reaction of Si(OH)₃-OPO(OH)₂ (cluster model of phosphosilicate glass) with water, assisted by H₃PO₄, that cleaves the Si-O bond in aqueous solution, microsolvated by 3 extra waters, 1 mol/L etchant, associative route
functional: LC-ωPBE-D3(BJ)/SMD//B3LYP-D4
remark: this method missed its lab check; the change with temperature is unreliable
log10 of the Eyring rate constant per bond (s⁻¹) at 80 °C and 1 M etchant: 5.1